Computed values

We ran LAK on the (001) surface plane of diamond-cubic Ge (H-passivated thin film, t = 17.3 Å) (remark: doubtful: it includes the strain energy of another functional's geometry) and found that its surface energy relative to the bulk and H2 molecules is 0.547 J/m².
We ran AM05 on the (110) surface of 3C-SiC (F-43m) (20.0 Å film, hydrogen-capped) (remark: doubtful: it includes the strain energy of another functional's geometry) and found that its surface energy relative to the bulk and H2 molecules is -0.019 J/m².
When the (100) surface of SiGe (Iba2) (10.2 Å film, hydrogen-capped) is calculated with rev-vdW-DF2 (remark: doubtful: it includes the strain energy of another functional's geometry), the surface energy relative to the bulk and H2 molecules is 0.377 J/m².